Calculated properties

Sc4AgAl3 (Pmmm), neutral Al-on-Sc antisite (next to 8 Al), 32-atom cell, from the pure elements by r²SCAN+SOC (remark: doubtful: it includes the strain energy of another functional's geometry) → defect formation energy 0.92 eV
Y10Ga3As3 (P-62m, #189), neutral missing Y atom (3-fold site), 32-atom supercell, elemental reference states by MACE-MPA-0 (machine-learned potential) → defect formation energy 1.96 eV
SnGe6 (P-1, #2), neutral missing Ge atom (site 4 of 6), 28-atom supercell, Ge-rich conditions by PBEsol (remark: doubtful: a label or description may not fit the structure that was computed) → defect formation energy 1.44 eV
HfIrCu4 (F-43m), neutral Cu vacancy, 24-atom cell, from the pure elements by r²SCAN+SOC (remark: doubtful: it includes the strain energy of another functional's geometry) → defect formation energy 1.05 eV
Y3Sc2InN6 (P-3m1, #164), neutral interstitial N, 36-atom supercell, elemental reference states by SOGGA (remark: doubtful: it includes the strain energy of another functional's geometry) → defect formation energy 1.96 eV
Pd7Te (Fm-3m, #225), neutral missing Pd atom (next to 12 Pd), 32-atom supercell, Te-rich conditions by r2SCAN → defect formation energy 1.18 eV
Fe4Pt5Ni4 (P-1), neutral Fe-on-Pt antisite (next to 4 Fe and 8 Pt), 26-atom cell, from the pure elements by r2SCAN → defect formation energy 0.18 eV
Pb2SSe (Pm), neutral Se-on-S antisite (site 1 of 3), 24-atom cell, from the pure elements by PBEsol → defect formation energy 0.02 eV
PdCu4In (F-43m), neutral H interstitial, 24-atom cell, from the pure elements by PBEsol → defect formation energy 0.20 eV
HfFe4Pd (F-43m, #216), neutral missing Hf atom, 24-atom supercell, elemental reference states by r²SCAN+rVV10 (remark: doubtful: it includes the strain energy of another functional's geometry) → defect formation energy 4.36 eV
Ba2CaAu (R3m, #160), neutral missing Ba atom (12-fold site), 28-atom supercell, elemental reference states by HSE06 (remark: doubtful: it includes the strain energy of another functional's geometry) → defect formation energy 0.86 eV
Zr2MnZn (P4/mmm, #123), neutral missing Mn atom, 32-atom supercell, elemental reference states by PBEsol → defect formation energy 0.96 eV
HgZn4S4Se (Cm, #8), neutral missing Zn atom (site 4 of 4), 30-atom supercell, elemental reference states by HSE06 (remark: doubtful: it includes the strain energy of another functional's geometry) → defect formation energy 5.17 eV
Al3NP2 (P63mc), neutral Al-on-P antisite (site 2 of 2), 48-atom cell, from the pure elements by PET-OMAD-S (machine-learned potential) → defect formation energy 3.58 eV
GaAl2P2As (Cm, #8), neutral interstitial Cu, 36-atom supercell, elemental reference states by HSE06 (remark: doubtful: it includes the strain energy of another functional's geometry) → defect formation energy 2.10 eV
Hf3ZrC2Sn2 (P3m1), neutral Zr-on-Hf antisite (site 2 of 3), 32-atom cell, from the pure elements by PBEsol → defect formation energy -0.10 eV
MgNiZn11 (P-1), neutral Zn vacancy (next to 2 Mg, 1 Ni and 9 Zn), 26-atom cell, from the pure elements by HSE06 (remark: doubtful: it includes the strain energy of another functional's geometry) → defect formation energy 0.23 eV
Ti3Mo2Cu (P4/mmm), neutral Ti vacancy (next to 8 Mo and 6 Ti), 24-atom cell, from the pure elements by PBEsol → defect formation energy 4.15 eV
Nb2MoSi2 (P4/mbm, #127), neutral Nb-on-Mo antisite, 30-atom supercell, elemental reference states by r2SCAN → defect formation energy -0.49 eV
In5Al2P4Sb3 (Cm, #8), neutral In-on-Al antisite (next to 4 P), 42-atom supercell, elemental reference states by PBEsol → defect formation energy 0.27 eV
Ta4V2C3 (P3m1, #156), neutral missing vanadium atom (site 1 of 2), 36-atom supercell, elemental reference states by PBEsol → defect formation energy 4.88 eV
Pt5B2 (P-1, #2), neutral interstitial B, 28-atom supercell, B-rich conditions by HSE06 (remark: doubtful: it includes the strain energy of another functional's geometry) → defect formation energy -0.01 eV
NpAl3 (Pm-3m, #221), neutral missing Np atom, 32-atom supercell, Al-rich conditions by r2SCAN (remark: doubtful: it includes the strain energy of another functional's geometry) → defect formation energy 1.14 eV
Si8C7Ge (F-43m, #216), neutral Ge-on-Si antisite (3-fold site), 64-atom supercell, elemental reference states by r2SCAN → defect formation energy 1.23 eV
TiCu2Sb (P4/mmm, #123), neutral missing Ti atom, 32-atom supercell, elemental reference states by SG4 (remark: doubtful: it includes the strain energy of another functional's geometry) → defect formation energy 1.68 eV
CaZn2 (P63/mmc), neutral Zn vacancy (12-fold site), 36-atom cell, Zn-rich by vdW-DF3-opt1 (remark: doubtful: it includes the strain energy of another functional's geometry) → defect formation energy 1.15 eV
Y2MnNi4P3 (P-4m2), neutral Ni vacancy (site 2 of 3), 40-atom cell, from the pure elements by PET-OMat-S (machine-learned potential) → defect formation energy 1.25 eV
Cd3Hg2ZnTe6 (Pm, #6), neutral Cd-on-Te antisite (site 1 of 6), 24-atom supercell, elemental reference states by HSE06 (remark: doubtful: it includes the strain energy of another functional's geometry) → defect formation energy 2.56 eV
Mg14AgIn (P4/mmm), neutral Mg vacancy (site 2 of 5), 32-atom cell, from the pure elements by PBEsol → defect formation energy 0.93 eV
Zr4CuC2N (R-3m, #166), neutral missing C atom, 32-atom supercell, elemental reference states by HSE06 (remark: doubtful: it includes the strain energy of another functional's geometry) → defect formation energy 2.27 eV
NbPt7 (C2/m, #12), neutral missing Pt atom (next to 1 Nb and 11 Pt), 32-atom supercell, Pt-rich conditions by PBEsol → defect formation energy 1.84 eV
ScRh2NiB (P4/mmm), neutral Ni vacancy, 30-atom cell, from the pure elements by r2SCAN → defect formation energy 0.92 eV